[HSE06] quartz (SiO2) (P3221, no. 154), pair made of Si-site Zr and Si-site Al (remark: the host may rearrange around Al_Si–Zr_Si(+1)): binding energy (positive if they attract) (Fermi level at the valence band's top) = 0.15 eV